We ran HSE06 with spin-orbit coupling where it matters, at 300 K on trigonal Ca2SrO3 (P-3m1, no. 164) and found that its electron density-of-states effective mass (HSE06) is 1.26 m₀.
When the interface between Li and Cd2SeTe(001) is calculated with r²SCAN, the specific interface energy γi is -3.95 J/m^2.
When a SnSe2/PtTe2 van der Waals heterostructure is calculated with HSE06 with r2SCAN's spin-orbit shift (remark: unreliable, as it has next to no gap), the computed energy gap of the bottom layer is 0.646 eV and the computed energy gap of the top layer is 1.45 eV.
When ScAlN2(110) [wurtzite (10-10)] contacted by Ag(111), coincidence cell 4 is calculated with r2SCAN+rVV10 with HSE06 band edges (remark: this method failed a lab check: a barrier's change between two metals on one substrate), the barrier height ΦBn is 2.20 eV and the barrier height ΦBp is 2.01 eV.